Calculated properties

post-reaction complex of the abstraction CoH(PF3)4 + OH → Co(PF3)4 + H2O in the gas phase, doublet spin state / r2SCAN-D4//ωB97X-D3(BJ) (remark: not checked against measurements) / enthalpy relative to the separated reactants at 298 K: -209.7 kJ/mol
product complex of the gas-phase silylation MoH2(EtCp)2 + SiH4 → MoH2(EtCp)(SiH3) + EtCpH, singlet; EtCpH: 1-ethylcyclopentadiene / PW6B95-D3(BJ)//ωB97X-D3(BJ) (remark: not checked against measurements) / enthalpy relative to the separated reactants at 298 K: 3.2 kJ/mol
entrance-channel complex of the gas-phase MoH2(O)Cl2 + AlH3 → MoH3(O)Cl + AlH2Cl exchange reaction, singlet state / PW6B95-D3(BJ)//ωB97X-D3(BJ) (remark: not checked against measurements) / enthalpy relative to the separated reactants at 298 K: -115.3 kJ/mol
reactant complex of the gas-phase ligand exchange Rh(acac)(cod) + AlH(CH3)2 → RhH(cod) + Al(acac)(CH3)2, singlet; acac: acetylacetonate, cod: 1,5-cyclooctadiene / r2SCAN-D4//ωB97X-D3(BJ) (remark: not checked against measurements) / enthalpy relative to the separated reactants at 298 K: -77.8 kJ/mol
pre-reaction complex of the gas-phase protolysis MoBr4 + CH3CH(CH3)OH → Mo(CH3CH(CH3)O)Br3 + HBr, multiplicity = 3 / PBE0-D3(BJ)//ωB97X-D3(BJ) (remark: not checked against measurements) / enthalpy relative to the separated reactants at 298 K: -72.6 kJ/mol
entrance-channel complex of the gas-phase Sn(CH3O)3(CH3) + CH3OH → Sn(CH3O)4 + CH4 protolysis, singlet state / PW6B95-D3(BJ)//ωB97X-D3(BJ) (remark: not checked against measurements) / enthalpy relative to the separated reactants at 298 K: -38.5 kJ/mol
the product complex of the gas-phase ligand exchange Zr(N(CH3)2)4 + Al(CH3)3 → Zr(N(CH3)2)3(CH3) + Al(N(CH3)2)(CH3)2, singlet / PW6B95-D3(BJ)//ωB97X-D3(BJ) (remark: not checked against measurements) / enthalpy relative to the separated reactants at 298 K: -152.2 kJ/mol
entrance-channel complex of the gas-phase ZrCl4 + CH3CH2OH → Zr(CH3CH2O)Cl3 + HCl protolysis, singlet state / PBE0-D3(BJ)//ωB97X-D3(BJ) (remark: not checked against measurements) / enthalpy relative to the separated reactants at 298 K: -76.7 kJ/mol
ligand-exchange intermediate for HfF4(g) + SnCl4(g) → HfClF3(g) + SnCl3F(g), singlet state, old and new bonds both present / ωB97M-V//ωB97X-D3(BJ) (remark: not checked against measurements) / enthalpy relative to the separated reactants at 298 K: -32.3 kJ/mol
post-reaction complex of the abstraction CoCl2 + SiCl3 → CoCl + SiCl4 in the gas phase, multiplicity = 3 / PW6B95-D3(BJ)//ωB97X-D3(BJ) (remark: not checked against measurements) / enthalpy relative to the separated reactants at 298 K: -137.9 kJ/mol
product complex of the gas-phase abstraction Ru(C2H5)Cp(CO)2 + O → Ru(CH3CH)Cp(CO)2 + OH, multiplicity = 3 / PW6B95-D3(BJ)//ωB97X-D3(BJ) (remark: not checked against measurements) / enthalpy relative to the separated reactants at 298 K: -58.0 kJ/mol
product complex of the gas-phase ligand exchange Cu(dmap)2 + Zn(C2H5)2 → Cu(C2H5)(dmap) + Zn(C2H5)(dmap), doublet; dmap: 1-dimethylamino-2-propoxide / ωB97M-V//ωB97X-D3(BJ) (remark: not checked against measurements) / enthalpy relative to the separated reactants at 298 K: -120.2 kJ/mol
gas-phase intermediate on the protolysis route from Ta(NH2)Br4 + NH3 to Ta(NH2)2Br3 + HBr, spin multiplicity 1, reacting bonds limited to the existing H-N and the new Ta-N / ωB97M-V//ωB97X-D3(BJ) (remark: not checked against measurements) / enthalpy relative to the separated reactants at 298 K: 16.5 kJ/mol
the product complex of the gas-phase protolysis RhF5I + HI → RhF4I2 + HF, doublet / r2SCAN-D4//ωB97X-D3(BJ) (remark: not checked against measurements; spin-contaminated; a ground state's spin is unsure) / enthalpy relative to the separated reactants at 298 K: -185.8 kJ/mol
an intermediate of the gas-phase ligand exchange Ti(CH3)2Cp2 + AlH3 → TiH(CH3)2Cp + AlH2Cp, singlet, with both the old and the new bonds / ωB97M-V//ωB97X-D3(BJ) (remark: not checked against measurements) / enthalpy relative to the separated reactants at 298 K: -4.3 kJ/mol
product complex (PC) for the ligand exchange Ta(CH3O)5(g) + Si2H6(g) → TaH(CH3O)4(g) + CH3OSiH2SiH3(g), singlet state / r2SCAN-D4//ωB97X-D3(BJ) (remark: not checked against measurements) / enthalpy relative to the separated reactants at 298 K: 4.1 kJ/mol